Calculated properties

We ran HSE06+SOC on holes in Rb3TiF7 in P4/mbm (remark: The holes are so heavy that they may hop rather than move in bands, which the calculation assumes) and found that its thermopower at 300 K for a doping level of 1e+18 cm⁻³ is 828 μV/K, its thermopower at 300 K for a doping level of 1e+19 cm⁻³ is 630 μV/K, its thermopower at 300 K for a doping level of 1e+20 cm⁻³ is 431 μV/K and its thermopower at 300 K for a doping level of 1e+21 cm⁻³ is 231 μV/K.